| Compound | Space group | Case | Functional | Mean density of states in a window of roughly ±0.2 eV centred on E_F [states/eV per atom] | Spin polarization P close to the Fermi level [%] | Maximum spin magnetic moment on a single atom [μ_B] |
|---|---|---|---|---|---|---|
| Fe2CuNi5 | Pmmm | (001) plane strained biaxially by +1%, remaining dimensions unchanged | RPBE | 0.734 | -51.85 | 2.975 |